Relaxed structures from a DFT study of Mn substituting for Al at the coincidence interface of RhAl(110) with O-terminated α-quartz SiO2(0001)

They can include metastable forms and reference structures, such as a clean host or a free molecule. Learned potentials proposed many of the starting structures, and made any amorphous part.

A periodic cell (Al60MnO72Rh61Si30, net moment 4.4 μB), relaxed in r2SCAN with the first 38 atoms held:
224
Lattice="0 8.4245 0 -14.8926 0 0 0.5693 0.2004 23.4122" pbc="T T T"
Al -10.177 3.389 0.026
Al -4.3 7.672 0.021
Rh -2.67 1.131 0.125
Al -13.15 7.569 0.123
Rh -14.691 1.071 0.217
Rh -8.863 1.084 0.192
Rh -11.723 1.167 0.22
Rh -5.828 1.233 0.186
Rh -11.788 5.259 0.218
Rh -14.634 5.407 0.199
Rh -8.808 5.444 0.193
Rh -5.75 5.397 0.224
Rh -2.781 5.425 0.198
Si -7.641 7.001 20.704
Si -2.621 7.114 20.727
Si -10.2 2.523 20.787
Si -0.187 2.791 20.788
Si -5.125 2.963 20.756
Si -12.622 6.789 20.821
O -1.437 8.027 21.31
O -3.936 3.695 21.536
O -11.61 2.44 21.59
O -14.025 6.661 21.62
O -8.972 6.839 21.62
O -6.437 7.47 21.654
O -1.427 2.673 21.831
O -6.325 2.757 21.832
O -9.073 2.814 21.922
O -14.063 3.468 21.922
O -3.625 6.866 21.979
O -11.574 7.216 22.04
Al -0.347 7.653 22.608
Al -12.498 3.417 22.828
Al -9.851 7.687 22.899
Al -3.614 3.521 23.243
Al -6.742 3.625 23.315
Al -0.682 3.595 23.274
Al -6.664 7.776 23.361
Al -1.286 1.24 2.146
Al -7.275 1.261 2.139
Al -4.254 1.269 2.085
Rh -2.768 3.341 2.112
Rh -14.69 3.365 2.13
Al -7.251 5.485 2.132
Al -1.295 5.472 2.119
Al -13.202 1.262 2.172
Al -10.225 1.251 2.177
Rh -11.705 3.348 2.186
Rh -8.716 3.377 2.161
Rh -5.755 3.372 2.156
Al -13.199 5.451 2.196
Al -10.229 5.48 2.17
Al -4.261 5.47 2.156
Rh -14.702 7.542 2.191
Rh -11.681 7.568 2.184
Rh -8.728 7.583 2.187
Rh -5.754 7.598 2.161
Rh -2.788 7.597 2.163
Rh -2.78 1.272 4.249
Al -13.199 3.363 4.221
Al -10.222 3.373 4.227
Al -7.229 3.378 4.229
Al -4.266 3.366 4.199
Al -1.278 3.364 4.184
Rh -2.776 5.467 4.243
Al -13.195 7.575 4.213
Al -7.25 7.589 4.223
Al -4.256 7.589 4.214
Al -1.299 7.572 4.226
Rh -14.686 1.255 4.256
Rh -11.704 1.265 4.288
Rh -8.729 1.287 4.283
Rh -5.753 1.267 4.253
Rh -14.693 5.471 4.276
Rh -11.703 5.481 4.285
Rh -8.723 5.481 4.279
Rh -5.753 5.495 4.266
Al -10.201 7.583 4.253
Rh -14.681 3.37 6.314
Rh -11.703 3.382 6.34
Rh -8.734 3.391 6.346
Rh -5.765 3.383 6.322
Rh -2.763 3.368 6.284
Rh -14.678 7.582 6.322
Rh -11.708 7.591 6.342
Rh -5.761 7.594 6.333
Rh -2.783 7.577 6.312
Al -13.189 1.263 6.377
Al -10.209 1.275 6.4
Al -7.233 1.274 6.393
Al -4.28 1.281 6.383
Al -1.283 1.256 6.352
Al -13.194 5.481 6.385
Al -10.212 5.485 6.393
Al -7.236 5.491 6.397
Al -4.26 5.463 6.39
Al -1.293 5.475 6.374
Rh -8.72 7.599 6.352
Rh -2.755 1.21 8.386
Rh -14.662 1.251 8.423
Rh -11.699 1.285 8.438
Al -1.303 3.345 8.382
Al -13.203 3.378 8.426
Al -7.235 3.381 8.439
Rh -14.676 5.487 8.426
Rh -2.763 5.493 8.417
Al -10.234 7.597 8.442
Al -4.321 7.579 8.439
Al -1.228 7.59 8.434
Rh -5.768 1.248 8.476
Rh -8.727 1.273 8.458
Al -10.212 3.385 8.48
Mn -4.257 3.372 8.471
Rh -11.704 5.475 8.455
Rh -8.725 5.51 8.45
Rh -5.766 5.516 8.483
Al -13.203 7.583 8.472
Al -7.224 7.61 8.523
Rh 0.132 3.408 10.337
Rh -11.762 3.289 10.4
Rh -8.709 3.345 10.395
Rh -2.741 3.437 10.428
Rh -8.784 7.545 10.408
Rh -2.745 7.491 10.358
Rh -11.736 7.555 10.393
Rh -5.766 3.317 10.459
Rh 0.195 7.458 10.498
Rh -5.698 7.601 10.565
Al -13.289 1.247 10.72
Al -4.101 1.242 10.681
Al -10.251 1.323 10.694
Rh -1.342 1.254 10.669
Al -7.264 5.58 10.665
Al -1.297 5.428 10.819
Al -13.197 5.453 10.763
Al -10.183 5.466 10.764
Al -7.188 1.258 10.919
Al -4.256 5.506 10.869
O -9.847 0.323 12.126
O -12.633 4.492 12.182
O -7.085 4.644 12.188
O -13.375 1.495 12.448
O -4.094 1.417 12.54
O -10.366 5.67 12.505
O -7.581 1.454 12.643
Al -1.77 7.481 12.564
Al -4.045 3.248 12.658
O -4.591 5.097 12.693
O -1.421 5.665 12.695
O -5.478 7.605 12.805
O -0.202 8.017 13.022
Si -8.767 0.596 13.326
Si -11.476 4.82 13.299
Si -6.065 4.826 13.413
Si -4.512 0.18 13.525
O -2.544 3.373 13.486
Si -13.95 0.571 13.614
O -10.746 3.509 13.913
Si -1.638 4.602 13.922
O -8.167 7.643 13.929
O -5.458 3.338 13.995
O -3.002 7.82 13.985
O -12.744 8.109 14.244
O -0.246 4.018 14.487
O -12.21 5.549 14.543
O -9.547 1.297 14.563
O -6.788 5.521 14.665
O 0.26 1.414 14.815
O -4.938 0.94 14.899
O -2.355 5.49 15.081
Si -10.299 2.589 15.154
Si -7.725 6.769 15.192
Si -12.646 6.895 15.298
Si -5.367 2.417 15.391
Si -0.185 2.772 15.53
Si -2.796 6.978 15.462
O -11.627 2.221 16.004
O -6.816 2.41 16.032
O -9.071 6.335 15.986
O -14.092 6.723 16.01
O -4.228 6.961 16.14
O -1.647 2.566 16.185
O -9.272 3.301 16.198
O -4.243 3.066 16.343
O -6.794 7.548 16.262
O -11.555 7.205 16.44
O -1.646 7.661 16.35
O -14.027 3.147 16.683
Si -7.927 3.018 17.041
Si -10.098 6.971 17.073
Si -0.267 7.213 17.109
Si -5.455 7.345 17.133
Si -12.54 2.816 17.192
Si -2.854 2.924 17.184
O -7.403 4.41 17.648
O -9.605 8.415 17.59
O -11.947 4.191 17.784
O -5.149 0.32 17.873
O 0.265 8.489 17.945
O -2.543 4.301 17.97
O -0.536 5.985 18.114
O -5.565 6.145 18.196
O -2.982 1.733 18.259
O -8.112 1.984 18.262
O -12.608 1.722 18.376
O -10.195 6.009 18.376
Si -8.86 0.682 18.84
Si -6.464 4.969 18.839
Si -4.045 0.754 18.98
Si -11.112 4.842 18.997
Si -1.427 4.936 18.956
Si -13.624 0.679 19.054
O -5.543 3.787 19.419
O -0.462 3.772 19.543
O -3.299 7.838 19.455
O -7.824 8.069 19.495
O -10.197 3.734 19.712
O -12.72 7.941 19.71
O -9.902 1.143 19.997
O -7.358 5.554 20.037
O -12.139 5.429 20.116
O 0.428 1.423 20.217
O -4.714 1.48 20.238
O -2.109 5.675 20.201

A periodic cell (Al60MnO72Rh61Si30, net moment 4.6 μB), relaxed in r2SCAN with the first 38 atoms held:
224
Lattice="0 8.4245 0 -14.8926 0 0 0.5693 0.2004 23.4122" pbc="T T T"
Al -10.177 3.389 0.026
Al -4.3 7.672 0.021
Rh -2.67 1.131 0.125
Al -13.15 7.569 0.123
Rh -14.691 1.071 0.217
Rh -8.863 1.084 0.192
Rh -11.723 1.167 0.22
Rh -5.828 1.233 0.186
Rh -11.788 5.259 0.218
Rh -14.634 5.407 0.199
Rh -8.808 5.444 0.193
Rh -5.75 5.397 0.224
Rh -2.781 5.425 0.198
Si -7.641 7.001 20.704
Si -2.621 7.114 20.727
Si -10.2 2.523 20.787
Si -0.187 2.791 20.788
Si -5.125 2.963 20.756
Si -12.622 6.789 20.821
O -1.437 8.027 21.31
O -3.936 3.695 21.536
O -11.61 2.44 21.59
O -14.025 6.661 21.62
O -8.972 6.839 21.62
O -6.437 7.47 21.654
O -1.427 2.673 21.831
O -6.325 2.757 21.832
O -9.073 2.814 21.922
O -14.063 3.468 21.922
O -3.625 6.866 21.979
O -11.574 7.216 22.04
Al -0.347 7.653 22.608
Al -12.498 3.417 22.828
Al -9.851 7.687 22.899
Al -3.614 3.521 23.243
Al -6.742 3.625 23.315
Al -0.682 3.595 23.274
Al -6.664 7.776 23.361
Al -1.286 1.244 2.146
Al -7.275 1.265 2.138
Al -4.253 1.273 2.084
Rh -2.767 3.344 2.114
Rh -14.69 3.369 2.131
Al -7.25 5.488 2.132
Al -1.295 5.476 2.119
Al -13.202 1.265 2.172
Al -10.225 1.254 2.176
Rh -11.705 3.35 2.186
Rh -8.716 3.379 2.16
Rh -5.755 3.376 2.158
Al -13.199 5.454 2.196
Al -10.23 5.482 2.168
Al -4.261 5.473 2.156
Rh -14.702 7.545 2.191
Rh -11.68 7.57 2.184
Rh -8.727 7.585 2.187
Rh -5.753 7.6 2.163
Rh -2.787 7.6 2.166
Al -13.198 3.368 4.22
Al -10.221 3.377 4.226
Al -7.227 3.383 4.23
Al -4.264 3.371 4.199
Al -1.279 3.371 4.187
Rh -2.774 5.471 4.247
Al -13.195 7.58 4.212
Al -7.25 7.594 4.222
Al -4.254 7.595 4.213
Al -1.297 7.578 4.227
Rh -14.687 1.261 4.257
Rh -11.703 1.269 4.287
Rh -8.728 1.292 4.281
Rh -5.752 1.276 4.254
Rh -2.777 1.283 4.253
Rh -14.694 5.476 4.276
Rh -11.703 5.485 4.284
Rh -8.723 5.484 4.278
Rh -5.752 5.497 4.269
Al -10.2 7.587 4.252
Rh -14.683 3.377 6.312
Rh -11.701 3.388 6.339
Rh -8.729 3.396 6.344
Rh -5.75 3.391 6.338
Rh -2.777 3.38 6.305
Rh -14.676 7.59 6.321
Rh -11.707 7.597 6.34
Rh -8.719 7.606 6.35
Rh -5.758 7.601 6.332
Rh -2.779 7.589 6.317
Al -13.187 1.27 6.375
Al -10.208 1.281 6.399
Al -7.233 1.281 6.388
Al -4.274 1.276 6.367
Al -1.284 1.267 6.358
Al -13.192 5.487 6.384
Al -10.211 5.49 6.392
Al -7.239 5.497 6.392
Al -4.26 5.488 6.378
Al -1.293 5.484 6.376
Rh -14.656 1.26 8.421
Rh -11.695 1.291 8.438
Rh -5.746 1.276 8.444
Rh -2.773 1.25 8.388
Al -13.198 3.386 8.424
Al -7.253 3.384 8.44
Al -1.279 3.356 8.381
Rh -14.677 5.496 8.421
Rh -8.722 5.516 8.447
Rh -2.784 5.49 8.422
Al -10.233 7.602 8.441
Al -1.225 7.606 8.426
Rh -8.722 1.279 8.457
Al -10.211 3.392 8.482
Al -4.265 3.395 8.45
Rh -11.703 5.48 8.455
Rh -5.771 5.501 8.466
Al -13.199 7.589 8.472
Al -7.221 7.623 8.514
Al -4.319 7.575 8.451
Rh 0.15 3.426 10.34
Rh -2.708 7.539 10.346
Rh -11.762 3.291 10.403
Rh -5.751 3.285 10.423
Rh -8.713 3.353 10.4
Rh -2.759 3.398 10.374
Rh -8.784 7.546 10.403
Rh -11.733 7.559 10.393
Rh 0.203 7.454 10.495
Rh -5.716 7.678 10.544
Al -13.29 1.248 10.723
Al -4.096 1.248 10.702
Al -10.248 1.326 10.697
Rh -1.312 1.267 10.664
Al -7.24 5.589 10.657
Al -1.322 5.418 10.802
Al -13.189 5.459 10.77
Al -10.179 5.473 10.771
Mn -4.231 5.52 10.843
Al -7.202 1.279 10.924
O -9.843 0.312 12.122
O -12.622 4.495 12.186
O -7.056 4.646 12.169
O -13.372 1.485 12.451
O -10.35 5.66 12.515
O -4.076 1.423 12.555
O -7.589 1.454 12.648
Al -1.749 7.466 12.566
Al -4.02 3.258 12.685
O -1.428 5.647 12.683
O -4.576 5.059 12.789
O -5.444 7.599 12.767
O -0.183 7.989 13.036
Si -8.766 0.584 13.329
Si -11.467 4.817 13.307
Si -6.068 4.783 13.43
Si -4.497 0.17 13.519
O -2.523 3.353 13.521
Si -13.942 0.562 13.621
O -10.747 3.498 13.919
Si -1.622 4.594 13.927
O -8.154 7.634 13.925
O -5.498 3.278 14
O -2.988 7.81 13.979
O -12.73 8.111 14.255
O -0.224 4.015 14.484
O -12.199 5.55 14.549
O -9.552 1.28 14.564
O -6.815 5.486 14.666
O 0.26 1.408 14.814
O -4.938 0.902 14.903
O -2.317 5.493 15.089
Si -10.291 2.578 15.157
Si -7.727 6.751 15.19
Si -12.642 6.892 15.306
Si -5.369 2.379 15.397
Si -0.173 2.77 15.528
Si -2.784 6.974 15.461
O -11.611 2.211 16.018
O -9.079 6.337 15.985
O -14.092 6.722 16.009
O -6.805 2.367 16.068
O -4.217 6.942 16.137
O -1.63 2.571 16.194
O -9.254 3.292 16.189
O -4.234 3.044 16.329
O -6.787 7.523 16.257
O -1.645 7.672 16.354
O -11.56 7.201 16.457
O -14.011 3.143 16.679
Si -7.919 3.009 17.049
Si -10.097 6.972 17.079
Si -0.267 7.214 17.109
Si -5.445 7.333 17.127
Si -12.529 2.815 17.197
Si -2.849 2.919 17.18
O -7.395 4.408 17.642
O -9.601 8.418 17.592
O -11.937 4.192 17.783
O -5.142 0.311 17.863
O 0.272 8.488 17.945
O -2.55 4.298 17.97
O -0.541 5.985 18.111
O -5.556 6.142 18.198
O -2.979 1.73 18.258
O -8.124 1.995 18.283
O -12.605 1.727 18.386
O -10.187 6.012 18.384
Si -8.863 0.683 18.846
Si -6.462 4.969 18.837
Si -4.044 0.752 18.976
Si -11.107 4.844 18.999
Si -1.431 4.935 18.954
Si -13.621 0.68 19.056
O -5.543 3.787 19.421
O -0.464 3.771 19.542
O -3.3 7.838 19.457
O -7.825 8.072 19.498
O -10.195 3.735 19.715
O -12.718 7.942 19.712
O -9.908 1.138 20.003
O -7.358 5.556 20.033
O -12.138 5.429 20.116
O 0.427 1.422 20.219
O -4.717 1.48 20.232
O -2.11 5.675 20.201

A periodic cell (Al60MnO72Rh61Si30, net moment 4.2 μB), relaxed in r2SCAN with the first 38 atoms held:
224
Lattice="0 8.4245 0 -14.8926 0 0 0.5693 0.2004 23.4122" pbc="T T T"
Al -10.177 3.389 0.026
Al -4.3 7.672 0.021
Rh -2.67 1.131 0.125
Al -13.15 7.569 0.123
Rh -14.691 1.071 0.217
Rh -8.863 1.084 0.192
Rh -11.723 1.167 0.22
Rh -5.828 1.233 0.186
Rh -11.788 5.259 0.218
Rh -14.634 5.407 0.199
Rh -8.808 5.444 0.193
Rh -5.75 5.397 0.224
Rh -2.781 5.425 0.198
Si -7.641 7.001 20.704
Si -2.621 7.114 20.727
Si -10.2 2.523 20.787
Si -0.187 2.791 20.788
Si -5.125 2.963 20.756
Si -12.622 6.789 20.821
O -1.437 8.027 21.31
O -3.936 3.695 21.536
O -11.61 2.44 21.59
O -14.025 6.661 21.62
O -8.972 6.839 21.62
O -6.437 7.47 21.654
O -1.427 2.673 21.831
O -6.325 2.757 21.832
O -9.073 2.814 21.922
O -14.063 3.468 21.922
O -3.625 6.866 21.979
O -11.574 7.216 22.04
Al -0.347 7.653 22.608
Al -12.498 3.417 22.828
Al -9.851 7.687 22.899
Al -3.614 3.521 23.243
Al -6.742 3.625 23.315
Al -0.682 3.595 23.274
Al -6.664 7.776 23.361
Al -1.29 1.239 2.144
Al -7.282 1.261 2.137
Al -4.259 1.269 2.083
Rh -2.774 3.34 2.11
Rh -14.695 3.364 2.129
Al -7.258 5.484 2.131
Al -1.299 5.47 2.118
Al -10.23 1.25 2.177
Al -13.206 1.26 2.172
Rh -11.711 3.346 2.186
Rh -8.724 3.376 2.161
Rh -5.764 3.372 2.156
Al -13.202 5.449 2.196
Al -10.235 5.478 2.17
Al -4.266 5.468 2.154
Rh -14.707 7.54 2.189
Rh -11.686 7.566 2.185
Rh -8.735 7.582 2.187
Rh -5.762 7.598 2.161
Rh -2.794 7.596 2.163
Rh -2.789 1.275 4.247
Al -13.207 3.36 4.22
Al -10.233 3.371 4.229
Al -7.242 3.377 4.229
Al -4.276 3.365 4.195
Al -1.288 3.363 4.183
Rh -2.785 5.464 4.241
Al -13.204 7.573 4.212
Al -7.263 7.589 4.222
Al -4.267 7.589 4.207
Al -1.306 7.571 4.221
Rh -14.696 1.253 4.252
Rh -11.713 1.262 4.288
Rh -8.739 1.286 4.283
Rh -5.765 1.271 4.254
Rh -14.702 5.468 4.272
Rh -11.713 5.477 4.287
Rh -8.734 5.478 4.28
Rh -5.766 5.491 4.266
Al -10.211 7.58 4.255
Al -1.297 1.257 6.35
Rh -14.698 3.365 6.307
Rh -11.718 3.378 6.342
Rh -8.743 3.388 6.348
Rh -5.769 3.383 6.338
Rh -2.796 3.369 6.295
Rh -14.691 7.579 6.315
Rh -11.722 7.587 6.341
Rh -5.776 7.594 6.332
Rh -2.797 7.58 6.303
Al -13.202 1.26 6.377
Al -10.224 1.272 6.404
Al -7.25 1.272 6.392
Al -4.292 1.267 6.361
Al -13.209 5.475 6.392
Al -10.228 5.481 6.398
Al -7.253 5.491 6.396
Al -4.279 5.479 6.364
Al -1.305 5.473 6.365
Rh -8.733 7.598 6.354
Rh -2.794 1.234 8.378
Rh -14.682 1.251 8.412
Rh -11.718 1.283 8.434
Al -1.307 3.342 8.368
Al -13.219 3.381 8.445
Al -7.27 3.382 8.442
Al -4.287 3.371 8.427
Rh -2.807 5.479 8.386
Rh 0.185 5.471 8.422
Al -10.248 7.597 8.447
Al -4.334 7.58 8.434
Al -1.266 7.59 8.402
Rh -8.735 1.271 8.461
Rh -5.767 1.264 8.456
Al -10.233 3.375 8.489
Rh -11.706 5.468 8.459
Rh -8.734 5.51 8.452
Rh -5.77 5.498 8.471
Al -13.22 7.557 8.473
Al -7.234 7.609 8.522
Rh 0.08 3.38 10.342
Rh -2.762 7.485 10.347
Rh -11.78 3.265 10.431
Rh -8.726 3.349 10.4
Rh -5.755 3.308 10.412
Rh -2.82 3.447 10.363
Rh -8.789 7.545 10.411
Rh 0.132 7.517 10.43
Rh -11.75 7.601 10.389
Rh -5.712 7.605 10.55
Al -13.331 1.241 10.742
Al -4.106 1.231 10.687
Al -10.263 1.315 10.701
Rh -1.371 1.268 10.66
Al -10.219 5.47 10.748
Al -7.273 5.569 10.664
Mn -13.282 5.436 10.82
Al -1.323 5.42 10.802
Al -7.195 1.271 10.919
Al -4.27 5.522 10.876
O -9.828 0.332 12.134
O -12.549 4.308 12.219
O -7.101 4.657 12.195
O -13.415 1.443 12.467
O -4.1 1.418 12.537
O -10.416 5.731 12.478
O -7.564 1.456 12.648
Al -1.755 7.48 12.563
Al -4.019 3.249 12.651
O -4.599 5.086 12.68
O -1.437 5.649 12.674
O -5.478 7.605 12.79
O -0.235 7.978 13.166
Si -8.75 0.601 13.337
Si -11.439 4.803 13.308
Si -6.069 4.815 13.411
Si -4.514 0.177 13.521
O -2.549 3.37 13.527
Si -13.96 0.544 13.666
O -10.599 3.574 13.948
Si -1.632 4.602 13.923
O -8.154 7.643 13.934
O -5.456 3.333 13.989
O -3.011 7.817 13.977
O -12.729 8.096 14.268
O -0.235 4.02 14.479
O -12.22 5.525 14.53
O -9.525 1.299 14.579
O -6.774 5.518 14.67
O -4.939 0.935 14.895
O 0.308 1.429 14.867
O -2.332 5.504 15.08
Si -10.259 2.599 15.177
Si -7.709 6.767 15.196
Si -12.637 6.868 15.305
Si -5.356 2.415 15.387
Si -0.164 2.793 15.544
Si -2.782 6.989 15.458
O -11.626 2.256 15.976
O -6.799 2.409 16.043
O -9.051 6.331 15.997
O -14.077 6.702 16.029
O -4.209 6.962 16.149
O -1.624 2.582 16.201
O -4.227 3.063 16.334
O -9.258 3.277 16.259
O -6.777 7.548 16.264
O -1.632 7.676 16.345
O -11.539 7.171 16.444
O -14.013 3.196 16.696
Si -7.895 3.01 17.07
Si -10.08 6.97 17.08
Si -0.259 7.215 17.11
Si -5.438 7.349 17.136
Si -12.526 2.835 17.184
Si -2.844 2.93 17.186
O -9.596 8.425 17.585
O -7.38 4.413 17.656
O -11.917 4.198 17.784
O -5.138 0.328 17.871
O 0.276 8.492 17.943
O -2.548 4.309 17.974
O -0.544 5.997 18.123
O -5.552 6.157 18.208
O -2.974 1.741 18.265
O -8.071 1.978 18.292
O -12.597 1.725 18.358
O -10.172 6.021 18.395
Si -8.852 0.683 18.842
Si -6.448 4.978 18.847
Si -13.612 0.686 19.046
Si -4.037 0.76 18.981
Si -11.094 4.85 19.002
Si -1.43 4.941 18.959
O -5.529 3.791 19.421
O -0.465 3.775 19.546
O -3.295 7.842 19.456
O -7.826 8.06 19.493
O -10.187 3.74 19.721
O -12.715 7.947 19.714
O -9.9 1.145 19.993
O -7.348 5.553 20.046
O -12.133 5.432 20.115
O 0.438 1.431 20.21
O -4.713 1.48 20.239
O -2.112 5.673 20.209

A periodic cell (Al60MnO72Rh61Si30, net moment 4.4 μB), relaxed in r2SCAN with the first 38 atoms held:
224
Lattice="0 8.4245 0 -14.8926 0 0 0.5693 0.2004 23.4122" pbc="T T T"
Al -10.177 3.389 0.026
Al -4.3 7.672 0.021
Rh -2.67 1.131 0.125
Al -13.15 7.569 0.123
Rh -14.691 1.071 0.217
Rh -8.863 1.084 0.192
Rh -11.723 1.167 0.22
Rh -5.828 1.233 0.186
Rh -11.788 5.259 0.218
Rh -14.634 5.407 0.199
Rh -8.808 5.444 0.193
Rh -5.75 5.397 0.224
Rh -2.781 5.425 0.198
Si -7.641 7.001 20.704
Si -2.621 7.114 20.727
Si -10.2 2.523 20.787
Si -0.187 2.791 20.788
Si -5.125 2.963 20.756
Si -12.622 6.789 20.821
O -1.437 8.027 21.31
O -3.936 3.695 21.536
O -11.61 2.44 21.59
O -14.025 6.661 21.62
O -8.972 6.839 21.62
O -6.437 7.47 21.654
O -1.427 2.673 21.831
O -6.325 2.757 21.832
O -9.073 2.814 21.922
O -14.063 3.468 21.922
O -3.625 6.866 21.979
O -11.574 7.216 22.04
Al -0.347 7.653 22.608
Al -12.498 3.417 22.828
Al -9.851 7.687 22.899
Al -3.614 3.521 23.243
Al -6.742 3.625 23.315
Al -0.682 3.595 23.274
Al -6.664 7.776 23.361
Al -1.284 1.231 2.14
Al -7.277 1.253 2.132
Al -4.253 1.262 2.079
Rh -2.765 3.332 2.107
Rh -14.686 3.357 2.126
Al -7.252 5.476 2.128
Al -1.293 5.461 2.115
Al -10.222 1.242 2.172
Al -13.201 1.251 2.168
Rh -11.704 3.339 2.183
Rh -8.716 3.368 2.157
Rh -5.755 3.365 2.152
Al -13.196 5.44 2.193
Al -10.229 5.469 2.167
Al -4.26 5.46 2.151
Rh -14.7 7.531 2.186
Rh -11.677 7.558 2.179
Rh -8.727 7.573 2.183
Rh -5.755 7.59 2.156
Rh -2.786 7.588 2.158
Rh -14.684 1.238 4.247
Rh -5.754 1.259 4.241
Rh -2.776 1.262 4.239
Al -13.196 3.348 4.217
Al -1.276 3.35 4.179
Al -10.22 3.358 4.224
Al -7.23 3.365 4.222
Al -4.263 3.354 4.188
Rh -2.772 5.452 4.237
Al -13.192 7.558 4.203
Al -10.197 7.566 4.247
Al -7.251 7.575 4.215
Al -4.255 7.577 4.199
Al -1.294 7.557 4.214
Rh -11.699 1.249 4.279
Rh -8.727 1.272 4.277
Rh -14.691 5.454 4.269
Rh -11.7 5.464 4.28
Rh -8.722 5.465 4.275
Rh -5.754 5.48 4.257
Al -1.283 1.24 6.34
Al -4.279 1.253 6.336
Rh -14.684 3.343 6.305
Rh -11.699 3.358 6.336
Rh -8.726 3.367 6.341
Rh -5.752 3.372 6.322
Rh -2.777 3.35 6.285
Rh -14.674 7.556 6.309
Rh -11.703 7.566 6.331
Rh -8.717 7.578 6.346
Rh -5.759 7.578 6.315
Rh -2.776 7.567 6.297
Al -13.177 1.242 6.351
Al -10.207 1.254 6.394
Al -7.231 1.255 6.378
Al -13.192 5.45 6.378
Al -10.206 5.458 6.389
Al -7.233 5.472 6.392
Al -4.26 5.462 6.355
Al -1.292 5.45 6.364
Rh -2.802 1.225 8.348
Rh -14.642 1.22 8.376
Rh -11.698 1.254 8.433
Rh -5.74 1.253 8.425
Al -13.201 3.348 8.431
Al -1.286 3.325 8.385
Al -7.241 3.359 8.441
Al -4.277 3.362 8.415
Rh -14.677 5.434 8.411
Rh -11.7 5.437 8.443
Rh -2.791 5.449 8.373
Rh -8.711 5.474 8.445
Al -13.191 7.544 8.44
Al -1.243 7.549 8.394
Al -10.23 7.562 8.431
Al -4.307 7.56 8.406
Rh -8.714 1.246 8.451
Al -10.209 3.357 8.49
Rh -5.746 5.492 8.454
Al -7.21 7.587 8.51
Rh -2.734 3.42 10.337
Rh -2.741 7.402 10.322
Rh -11.776 3.249 10.412
Rh -8.709 3.316 10.407
Rh -5.76 3.288 10.371
Rh 0.121 3.336 10.367
Rh 0.202 7.382 10.437
Rh -11.744 7.478 10.37
Rh -8.784 7.492 10.391
Rh -5.647 7.589 10.516
Rh -1.293 1.093 10.564
Al -10.264 1.283 10.628
Al -13.322 1.195 10.713
Al -4.082 1.274 10.683
Al -7.222 5.574 10.653
Al -7.148 1.2 10.806
Al -13.203 5.386 10.765
Al -10.173 5.405 10.773
Al -1.295 5.363 10.889
Al -4.236 5.441 11.038
O -9.845 0.265 12.038
O -6.956 4.551 12.072
O -12.624 4.482 12.207
O -13.157 1.216 12.443
O -3.786 1.424 12.455
O -7.653 1.552 12.453
O -10.286 5.553 12.516
Mn -1.873 2.245 12.588
Al -1.67 7.538 12.563
O -1.498 5.718 12.719
O -5.496 7.889 12.661
O -4.601 5.344 12.752
Si -8.802 0.725 13.225
O -0.108 7.867 13.227
Si -11.55 5 13.342
Si -4.439 0.319 13.445
Si -5.987 4.804 13.377
Si -14.02 0.644 13.654
O -2.559 3.49 13.75
Si -1.701 4.778 14.049
O -8.199 7.891 14.011
O -2.968 7.9 13.957
O -5.658 3.416 14.115
O -9.664 1.612 14.249
O -0.167 1.791 14.24
O -12.336 6.133 14.183
O -11.078 3.842 14.359
O -6.838 5.686 14.453
O -0.255 4.338 14.65
O -13.019 0.176 14.832
O -4.874 1.021 14.826
Si -7.724 6.85 15.135
Si -10.259 2.744 15.203
O -2.418 5.644 15.188
Si -5.321 2.484 15.363
Si -0.202 2.921 15.428
Si -12.731 7.108 15.39
Si -2.807 7.154 15.48
O -9.073 6.363 15.916
O -9.064 3.372 16.082
O -14.09 6.646 16.134
O -6.665 2.28 16.215
O -4.213 7.161 16.19
O -11.296 2.105 16.261
O -1.505 2.654 16.33
O -13.794 2.888 16.34
O -4.155 3.091 16.307
O -6.81 7.547 16.279
O -1.603 7.807 16.329
O -11.55 7.155 16.468
Si -7.828 3.004 17.049
Si -10.071 6.94 17.053
Si -0.307 7.226 17.143
Si -12.443 2.735 17.183
Si -2.833 2.924 17.208
Si -5.482 7.397 17.163
O -7.345 4.416 17.644
O -9.587 8.373 17.605
O -12.023 4.18 17.777
O -5.233 0.342 17.972
O 0.248 8.48 17.994
O -2.617 4.269 18.078
O -0.664 6.006 18.123
O -2.982 1.681 18.225
O -5.528 6.159 18.194
O -8.195 2.024 18.279
O -10.173 5.941 18.329
O -12.662 1.749 18.429
Si -8.875 0.684 18.845
Si -6.428 4.985 18.834
Si -4.051 0.748 18.994
Si -11.137 4.823 18.966
Si -1.471 4.924 18.998
Si -13.643 0.675 19.09
O -5.53 3.788 19.426
O -0.453 3.771 19.538
O -3.299 7.823 19.452
O -7.827 8.091 19.517
O -10.233 3.718 19.7
O -12.713 7.953 19.728
O -9.918 1.129 20.014
O -7.338 5.564 20.03
O -12.138 5.441 20.097
O 0.412 1.403 20.264
O -4.665 1.485 20.276
O -2.098 5.656 20.274
